With hybrid DFT (HSE06), we obtain for trigonal CaScCu2Ga2 [P-3m1, #164] (remark: without LO-TO splitting) a top optical phonon of 246 cm-1.
With DFT-PBEsol, we obtain for tetragonal CoPdP [P4/nmm, #129] a phonon-limited resistivity at 300 K of 24 μΩ cm.
With PET-MAD-S 1.6 (machine-learned potential), we obtain for Ti5Mo [P4/mmm] a volume of 17 Å³/atom.
Calculations on trigonal CdZn5S4Se2 [P3m1, #156] (at a pressure of 0.5 GPa) with DFT (LDA) yield a volume of 20 Å³/atom.
With rigid-ion Morse (force field), we obtain for monoclinic Ca3ZnO4 [Pm, #6] (remark: without LO-TO splitting) a top optical phonon of 600 cm-1.
With DFT-PBEsol, we obtain for monoclinic La2CoRh2Ni [C2/m, #12] a longitudinal speed of sound in a polycrystal of 4.414 km/s, a transverse speed of sound in a polycrystal of 2.005 km/s and an elastic Debye temperature of 262.8 K.
With vdW-DF2, we obtain for trigonal WMo5N3 [P3m1, #156] an energy of formation of -0.2 eV/atom.
Calculations on monoclinic Sn4AsSbBr2 [P2/m, #10] with PET-OMat-S (machine-learned potential) yield a lowest optical phonon at the zone centre (negative if imaginary) of 15.55 cm⁻¹.